First-principles data

| Formula | Symmetry | System | Functional | Remark | Formation energy per atom [eV/atom] |
|---|---|---|---|---|---|
| Sb<sub>2</sub>Se<sub>2</sub>Te | R-3m | - | PBE+D3(BJ) | - | -0.20 |
| ordered W<sub>0.5</sub>Mo<sub>0.5</sub>Te<sub>0.5</sub>S<sub>1.5</sub> | - | two-dimensional crystal | SevenNet-l3i5 (machine-learned potential) | - | -0.66 |
| CoNiSi<sub>4</sub> | R-3m | - | LDA | doubtful: it includes the strain energy of another functional's geometry | -0.47 |
| Mn2BiSbSe4I2 | Cm | - | SCAN | doubtful: it includes the strain energy of another functional's geometry | -0.58 |